Calculated properties

At the DFT-HSE06 level, the Fᵢ-Au_Si complex in diamond cubic Si (Fd3̄m) (charge +1, spin 1/2, about Cs symmetry, nucleus: Si with 4 Si at 2.34 to 2.35 Å, 3.72 Å from the atom with the most spin) shows a N↑ − N↓ in the atom's Voronoi cell of 0.055 electrons, an atomic s spin population ρs (PAW sphere) of 0.005 electrons, a p-orbital spin population in the atom's PAW sphere of 0.021 electrons and an integrated d spin density inside the atomic PAW sphere of 0.002 electrons.
According to DFT-HSE06, the P_O defect in m-HfO₂ (charge +2, spin 1/2, on the O site with 3 Hf at a mean 2.08 Å, about C1 symmetry, nucleus: Hf with 6 O at 2.03 to 2.27 Å and 1 P at 2.82 Å, 2.82 Å from the atom with the most spin) (remark: this charge is never the stable one) has a N↑ − N↓ in the atom's Voronoi cell of 0.081 electrons, an atomic s spin population ρs (PAW sphere) of 0.001 electrons, a p-orbital spin population in the atom's PAW sphere of 0.005 electrons and an integrated d spin density inside the atomic PAW sphere of 0.041 electrons.
According to PBEsol on HSE06 geometries, the Hᵢ-Si_C complex in 4H-SiC (4H polytype, charge 0, spin 1/2, on the hexagonal site of C, about Cs symmetry, nucleus: Si with 3 C at 1.87 Å and 1 Si at 2.15 Å, 2.5 Å from the atom with the most spin, mean of 2 alike) (remark: this charge is never the stable one) has a N↑ − N↓ in the atom's Voronoi cell of 0.015 electrons.
At the DD-PBE0 on HSE06 geometries level, the P_Si-P_Si complex in alpha-quartz SiO₂ (charge +1, spin 1/2, about C1 symmetry, nucleus: Si with 4 O at 1.60 to 1.64 Å, 3.01 Å from the atom with the most spin) (remark: this charge is never the stable one) shows a N↑ − N↓ in the atom's Voronoi cell of 0.002 electrons.
According to DD-PBE0 on HSE06 geometries, the V_N-C_N complex in beta-Si₃N₄ (charge -1, spin 1/2, on the N site with 3 Si at a mean 1.73 Å and the N site with 3 Si at a mean 1.74 Å, about Cs symmetry, nucleus: Si with 3 N at 1.75 to 1.77 Å, with the most spin) has a N↑ − N↓ in the atom's Voronoi cell of 0.429 electrons.
At the r2SCAN on HSE06 geometries level, the V_Si-P_Ge complex in zinc-blende Si₀.₅Ge₀.₅ (an ordered alloy, charge -1, spin 1, about C3v symmetry, nucleus: P with 3 Si at 2.30 Å, part of the defect, 3.72 Å from the atom with the most spin) (remark: the ground state is unsure) shows a N↑ − N↓ in the atom's Voronoi cell of 0.014 electrons.
According to DD-PBE0 on HSE06 geometries, Ti on C's site in C (Fd-3m) (charge -1, spin 1/2, about D2d symmetry, nucleus: Ti with 12 C at 1.85 to 2.58 Å, part of the defect and with the most spin) has a N↑ − N↓ in the atom's Voronoi cell of 0.708 electrons.